a TiN(001) slab (d_slab = 8.4 Å) was studied in BLYP, where its theoretical band gap equals 0.00 eV. In experiments on bulk TiN (rock-salt (B1), Fm-3m), the band gap is 0 eV (a metal, no gap). Within SCAN, a sheet of Sn3S2Se4 (remark: doubtful: it includes the strain energy of another functional's geometry) is found to have an E_form of -0.36 eV per atom. a TaNb2C3(001) slab (space group I4/mmm, #139) (d_slab = 13.4 Å) was studied in MACE-MPA-0 (machine-learned potential), where its surface formation energy equals 1.70 J/m². Within DFT (r2SCAN), a zinc-blende AlP(110) slab (space group F-43m, #216) (d_slab = 5.8 Å) is found to have a CBM depth below vacuum of 5.05 eV. Within DFT-PBEsol, a Mg2Zn2S3Se(11-20) slab (space group P3m1, #156) (d_slab = 5.9 Å) is found to have an E_vac − E_VBM of 5.93 eV. HfMoCN (space group P3m1, #156) was studied in DFT-PBEsol, where its lattice parameter along the a axis equals 2.969 angstrom and its c equals 5.731 angstrom. Within DFT-PBEsol, GaIn3Sb3As (space group Aem2, #39) is found to have a D_calc of 5.649 g/cm^3, a mean nearest-neighbor separation of 2.636 angstrom, a lattice parameter along the a axis of 8.924 angstrom, a unit-cell parameter b of 8.929 angstrom, a c of 12.61 angstrom and an avg. distance from As to its 4 NNs of 2.616 angstrom. γ′-Cu3Al was studied in DFT-PBE, where its density of states N(E) averaged over approximately EF ± 0.2 eV equals 0.329 states/eV per atom.